Calculations on one impact of a neutral 15 eV He atom on adsorbate-free W(100) (incident along the normal, on a line that passes 1.16 Å from W at the top and 1.63 Å from W at the top, slab at 0 K) with r2SCAN molecular dynamics (remark: not checked against measurements; one trajectory, not a mean) yield a number of the slab's bonds left broken (between the atoms that remain, after relaxing) of 0.00.